First-principles data

## full-Heusler NbFe2Al [Fm-3m], (110) surface, 10.5 Å film
MACE-MPA-0+D3(BJ) (machine-learned potential) results
surface energy per unit area: 2.68 J m-2

## anti-Ruddlesden-Popper Ca4P2O, (100) surface plane, 4.5 Å thick
GGA-PBE results
surface energy per unit area: 0.66 J m-2

## MoSi2-type Au2Al [I4/mmm], (001) surface, 8.8 Å film
EAM (force field) results
surface energy per unit area: 1.40 J m-2

## Zn3Hg2S4Se [R3m, No. 160], (11-20) surface plane, 7.9 Å thick
PET-OMAD-S (machine-learned potential) results
surface energy per unit area: 0.28 J m-2

## L12 Pt3Mn, (111) surface plane, 15.6 Å thick
r²SCAN results
remark: doubtful: it includes the strain energy of another functional's geometry
surface energy per unit area: 1.78 J m-2

## HfWN2 [P-6m2], (11-20) surface, 5.8 Å film
PET-OMAD-S (machine-learned potential) results
surface energy per unit area: 2.40 J m-2

## PbCdSSe [R3m], (11-20) surface, 8.5 Å film
r²SCAN results
remark: doubtful: it includes the strain energy of another functional's geometry
surface energy per unit area: 0.32 J m-2

## Pt [Fm-3m, No. 225], (001) surface plane, 4.0 Å thick
MEAM (force field) results
surface energy per unit area: 2.25 J m-2
expt.: Pt (Fm-3m): mean surface energy 2.28 J/m² (solid at melting point)

## MoSi3C4 [P3m1], (11-20) surface, 7.8 Å film
vdW-DF-C09 results
remark: doubtful: it includes the strain energy of another functional's geometry
surface energy per unit area: 2.82 J m-2

## cotunnite-type SrH2 [Pnma, No. 62], (001) surface plane, 18.0 Å thick
RPBE results
remark: doubtful: it includes the strain energy of another functional's geometry
surface energy per unit area: 0.43 J m-2

## B2 MnNi, (110) surface plane, 8.1 Å thick
MEAM (force field) results
surface energy per unit area: 0.95 J m-2

## NiPtSi2 [Pmn21, No. 31], (100) surface plane, 3.5 Å thick
GGA-PBEsol results
remark: doubtful: it includes the strain energy of another functional's geometry
surface energy per unit area: 1.96 J m-2